Formula, Space group, System, Functional, Defect acceptor level above the valence band edge [eV], Energy separation between the deepest defect level and the nearest band edge [eV]
CuBC₄N₄, "P-43m, no. 215", Nᵢ center, "r²SCAN, against HSE06's band edges", 2.02, 2.02
MgHgSeS, "R3m, no. 160", Oᵢ center, "r²SCAN+rVV10, against HSE06's band edges", 0.85, 0.39